Simulation summary

Task: estimate the transition-state theory with Eckart tunneling on ωB97M-V//ωB97X-D3(BJ) result for the gas-phase protolysis Ir(EtCp)(cod) + N2H4 → Ir(NH2NH)(cod) + EtCpH (EtCpH: 1-ethylcyclopentadiene, cod: 1,5-cyclooctadiene) (remark: this method missed its lab check on rates).
Answer: log10 of the rate constant in cm³ molecule⁻¹ s⁻¹ (100 °C, high-pressure limit) -34.8, log10 of the rate constant in cm³ molecule⁻¹ s⁻¹ (200 °C, high-pressure limit) -30.6, log10 of the rate constant in cm³ molecule⁻¹ s⁻¹ (300 °C, high-pressure limit) -27.8 and log10 of the rate constant in cm³ molecule⁻¹ s⁻¹ (400 °C, high-pressure limit) -25.8

Task: estimate the r²SCAN on r²SCAN+rVV10 geometries result for a surface Mo atom (bonded to H and 10 Mo, and to Si of the adsorbate; level with the adsorbate-free surface's top heavy atom; one of 4 alike) beside intact adsorbed Si2H6 on pristine molybdenum (110) substrate (coverage 0.89 per nm²) (remark: partly dissociated, with a bond stretched by over 18%; at best metastable, as a reacted form is lower).
Answer: Bader charge of Mo (ground state) 0.14 e, Bader charge of Mo (with the core hole, counting its charge) -0.33 e and range of the initial-state Mo 3d5/2 shifts over the like atoms (highest less lowest) 0.14 eV